formula, space group, case, theory, remark, result
hydrogenated amorphous silicon carbonitride (SiCN:H) with 39% H (modelled as Si36N22C28H54), -, "reaction Si-C + CH3OH → Si-OCH3 + H-C of one molecule with one Si-C bond, at one 1.9 Å bond picked as typical, with the attacked Si bonded to 1 N and 3 C, and the leaving C to 1 H and 3 Si at angles of 104°, 110° and 121° to the bond", r²SCAN+rVV10, "barely checked against measurements; the glass is a bond-switching model; probably about 0.2 eV too low, to judge by coupled cluster on molecules", barrier height ΔE‡ relative to the infinitely separated molecule and glass 2.62 eV; E_TS − E(lowest state of the molecule beside the bond) 3.16 eV
hydrogenated amorphous silicon (a-Si:H) containing 10% hydrogen (H12Si108 supercell), -, "reaction Si-Si + NH3 → Si-NH2 + H-Si of one molecule with one Si-Si bond, at one 2.37 Å bond picked as typical, with the attacked Si bonded to 4 Si, and the leaving Si to 4 Si at angles of 90°, 96° and 116° to the bond, at the transition state", r²SCAN+rVV10, a learned potential made the glass; the highest of 2 saddles, imaginary frequency (rest of the glass fixed) 201 1/cm; distance between the attacked and leaving Si atoms 3.07 Å; Si–N distance (attacked atom to the molecule's N) 1.90 Å; distance of the transferred hydrogen atom from the molecule's nitrogen atom 1.03 Å; Si(leaving)–H(transferred) distance 2.97 Å
"bare Si0.5Ge0.5(100), with buckled dimers (p(2×2))", -, "O atom (bonded to H and C) of intact adsorbed acetic acid, coverage 0.82 per nm²", HSE06 ΔSCF on r²SCAN+rVV10 geometries, "one random arrangement of the alloy; less sure, as electrons probably drifted into a level that the hole pulls down", binding energy E_b of the oxygen 1s level with respect to the vacuum level of the surface without adsorbates (calibrated to one measured line) 539.02 eV
Pt3Ge, I4/mcm, r2SCAN structure, GGA-PBEsol, the lattice has imaginary phonons at 295 K in one or more functionals, Sharvin conductance per unit area through the (001) plane 0.122 ×10¹⁵ S/m²; Sharvin conductance per unit area through the (100) plane 0.143 ×10¹⁵ S/m²; Sharvin conductance per unit area through the (110) plane 0.136 ×10¹⁵ S/m²; Sharvin conductance per unit area through the (101) plane 0.141 ×10¹⁵ S/m²; Sharvin conductance per unit area through the (111) plane 0.139 ×10¹⁵ S/m²
gaseous PtBr4⁺, -, "quartet, cation of: platinum tetrabromide", ωB97M-V//ωB97X-D3(BJ), a ground state's spin is unsure, E_el(doublet) − E_el(quartet) -0.20 eV
oxidation of the Si-Si bond in the SiGe cluster model SiH2(OH)-Si(GeH3)3 by aqueous H2O2, -, "3 further explicit waters, etchant at 1 mol/L, multistep oxidation", LC-ωPBE-D3(BJ)/SMD//B3LYP-D4, this method missed its lab check, "overall free-energy barrier ΔG‡ (25 °C, largest climb from the reactants or any earlier minimum) 121.2 kJ/mol; lg(k/s⁻¹) per bond from Eyring theory at 25 °C and c(etchant) = 1 mol/L -8.4"
gas-phase reaction Ru(C6H6)(dmbd) → Ru(dmbd) + C6H6, -, "dmbd: 2,3-dimethylbutadiene", ωB97M(2)//PBE0-D3(BJ), not checked against measurements; far from the other functionals, BDE at 298 K 352.4 kJ/mol
HfF4(100) with one added HfF4 unit, -, "reaction Hf(CH3)* + F* + Al(CH3)3(g) → Hf(CH3)2* + AlF(CH3)2(g) at the added Hf atom (originally bonded to 6 F), 1.52 nm² cell", RPBE//r²SCAN+rVV10, not checked against measurements, reaction energy for uptake of the ligand 0.95 eV
gaseous pyrrolidine, -, "C atom (bonded to 2 H, N and C; one of 2 alike), isolated molecule", RPBE ΔSCF on r²SCAN+rVV10 geometries, -, "E_B(C 1s) (E_vac = 0, calibrated to one experimental line) 291.11 eV; ΔE_B(C 1s) relative to C bound to 4 H in CH4(g) 0.27 eV"
gas-phase dissociation SiMeI → SiMe + I, -, -, ωB97M-V//ωB97X-D3(BJ), not checked against measurements, D_0 3.07 eV
P6₃mc phase of ZnO with 1.39% of its zinc atoms replaced by silicon (5.9×10²⁰ cm⁻³), -, "periodic array of neutral dopants, at the undoped r2SCAN lattice, no spin-orbit coupling", r²SCAN, the same calculation in HSE06 missed its lab check, calculated shift in bandgap energy from the undoped to the doped crystal (host-like band edges) -0.053 eV
Ru(PF3)2* → Ru(PF3)* + PF3* on Al-terminated RuAl(100), -, -, r²SCAN+rVV10//rev-vdW-DF2, the same calculation in rev-vdW-DF2 missed its lab check, activation energy (E_a) relative to the adsorbed reactant state 2.31 eV